Compound	Symmetry	Theory	Bulk modulus B [GPa]	experiment
CaFeCoSi2	I-4m2	r²SCAN	103	-
TiHfCa2O6	No. 14	r²SCAN	179	-
IrK4O5	No. 79	r²SCAN	30	-
(NH4)3NaSn4F12	P1	r²SCAN	15	-
Hf9Si8N16	P-62m	r²SCAN	173	-
Ag3Pb2Ge3P6	I-43m	r²SCAN	68	-
Mo3Fe2Li2O12	No. 60	r2SCAN+U	63	-
Tc3Re	No. 194	r²SCAN	336	-
GaMoScGe3	No. 5	r²SCAN	126	-
BeCu2Pt6	No. 162	r²SCAN	234	-
MgSiO3	No. 12	GGA-PBEsol	133	MgSiO3 (perovskite, Pnma): bulk modulus 258 GPa (K' assumed 4, DAC powder XRD)
VNiLiO4	No. 62	r2SCAN+U	96	-